Computed values

Pt₃Ge₂ (space group Cmcm), Ta on the Ge site (Ta_Ge) (7-fold site), 1 in every 12 substituted by r²SCAN+SOC (remark: doubtful: it includes the strain energy of another functional's geometry) → energy of substitution 0.3 eV